DFT results

Q: What does HSE06 ΔSCF on r2SCAN+rVV10 geometries give for an F atom (bonded to 2 Al of the surface) of reacted PF5 (split into F4HOP (with OH from the slab, with no bond to the surface) and F (on Al)) on hydroxylated α-Al2O3(0001) slab carrying 15.3 bridging OH groups per square nanometer of surface (surface coverage 0.73 nm⁻²) (remark: not checked against measurements; other products may be lower)?
A: The F 1s XPS chemical shift from gas-phase PF5 (reference averaged over its chemically distinct F atoms bonded to P) is -5.49 eV.